At the r²SCAN molecular dynamics level, the recoil ejection of W from the surface of initially bare W(110), then modified (added H: 7.1 per nm²) (kick along the outward normal to the W atom, which has 10 W-W and 3 W-H bonds to the surface and lies 1.07 Å below the highest atom, 0.85 nm² cell at 0 K, one trajectory after a recoil of 11.34 eV) shows a force pulling the W back (at 16.19 fs) of 3.67 eV/Å, a force pulling the W back (at 31.59 fs) of 3.40 eV/Å, a force pulling the W back (at 49.19 fs) of 3.67 eV/Å, a force pulling the W back (at 71.19 fs) of 3.86 eV/Å, a force pulling the W back (at 95.39 fs) of 2.62 eV/Å and a force pulling the W back (at 127.33 fs) of 1.91 eV/Å.